LAK ΔSCF on r2SCAN geometries predicts that an In atom (neighbours O at 2.04, 2.09, 2.31 and 2.37 Å; H at 1.70 Å; nearest metal Zn at 3.14 Å; 1.7 Å from the defect) at an O vacancy holding one H (charge -1; as H on metal; the missing O was bonded to 4 In; nearest metals In at 1.9 Å, In at 2.1 Å, In at 2.3 Å, In at 2.6 Å and Zn at 3.1 Å) in amorphous In-Zn mixed oxide with a molar In-to-Zn ratio of 1:1 (remark: not checked against measurements; a learned potential made the glass; it may ionize in a larger cell; metals trap two of the electrons, and in HSE06 such forms are almost never as stable as charge +1; without the cell's charged background, about 0.2 eV higher per unit of positive charge) has an In 3d core-level binding energy shift relative to the In average in the defect-free film of -0.29 eV. r2SCAN+rVV10 gives the etch step F2(g) → F (on a further Si) + F (on its neighbour Si and the site's own Ge), with the surface's Si-Ge (the named bond) parted (the first reaction of F2 near the Ge-Si back bond of (*Si)2(*SiF)GeF; Ge in place of the reacting Si atom) on mono-F-terminated Si(100)-(2×1) (one F bonded to each dimer atom) (1.18 nm² cell) (remark: not checked against measurements) a binding energy of the reactant on the surface before reaction (negative if bound) of -0.22 eV and a product energy with respect to the separated reactants of -5.61 eV. ωB97M-V/SMD//B3LYP-D4 gives the aqueous cleavage of the Hf-O bond of Hf(OH)3-OTi(OH)3 (a cluster model of doped or mixed HfO2) by HF2⁻ (3 further explicit waters, etchant at 1 mol/L, a path on which the metal first binds the new group) (remark: this method missed its lab check; the change with temperature is unreliable; another path, with a much lower barrier, may be taken instead; the metal has fewer neighbors than in many solids, so may react far more easily than its film; the metal may hold too few waters; ωB97M-V's barriers on metals are below measured ones; forms with a further bridge, which can be much lower, were left out) a Δ‡G at 80 °C (greatest increase from the reactants or any preceding local minimum) of 69.5 kJ mol⁻¹ and a lg(k/s⁻¹) per bond from Eyring theory at 80 °C and c(etchant) = 1 mol/L of 2.6. non-spin-polarized r2SCAN+rVV10//rev-vdW-DF2 predicts that the reaction Al(CH3)* + H* → Al* + CH4* on IrAl(110) (remark: the same calculation in rev-vdW-DF2 missed its lab check; these minima needn't be the lowest) has a forward barrier height from the neighboring reactant-side minimum to the saddle point of 1.978 eV and a reverse barrier height measured from the first local minimum past the saddle point of 0.875 eV. r²SCAN predicts that Cr_i in ZnInGaO4 (indium gallium zinc oxide) (space group R3m) has a chromium Bader net charge at a total defect charge of +3 of 1.76 e. HSE06 predicts that the C_O–V_O center in polar orthorhombic hafnia (space group Pca21) (charge -1, spin 1/2, on the O site with 3 Hf at a mean 2.10 Å and the O site with 4 Hf at a mean 2.18 Å, about C1 symmetry, nucleus: Hf with 5 O at 2.09 to 2.22 Å and 1 C at 2.10 Å, 3.91 Å from the atom with the most spin) (remark: hardly checked against measurements for such a metal; this charge is never the stable one; the electron may be partly the host's own; the orbital term is left out, and may be large; the isotropic part lacks core polarization) has a principal component of A(¹⁷⁷Hf) with the smallest absolute value of 15.5 MHz, an intermediate-magnitude principal value of the ¹⁷⁷Hf hyperfine tensor of 18.1 MHz and a ¹⁷⁷Hf HFC principal value A_ii (greatest in magnitude) of 33.3 MHz. RPBE at r2SCAN's lattice gives interstitial N in monoclinic ZrO2 (space group P21/c) (charge +2, C1 symmetry, local vibrational mode: the highest of 2) (remark: its lab check passed, but had no case like this) a harmonic vibrational frequency of 1066 cm^-1. transition-state theory on rev-vdW-DF2//r2SCAN+rVV10 gives the reaction Hf(NMe2)4 → Hf(NMe2)3* + NMe2* (Hf(NMe2)4 = tetrakis(dimethylamido)hafnium) at a full inhibitor layer of pyridine (bound by pyridine → C5H4N* + ½ H2; 4.6 per nm²) on bare Mo(110) (1.54 nm² cell, gas at 10 Pa) (remark: not checked against measurements; a higher saddle may lie on the way; with estimated vibrations) a log10 of the net turnover frequency in s⁻¹ at 150 °C, neglecting competing reactions of -44.9, a log10 of the net turnover frequency in s⁻¹ at 250 °C, neglecting competing reactions of -37.5 and a log10 of the net turnover frequency in s⁻¹ at 350 °C, neglecting competing reactions of -32.5.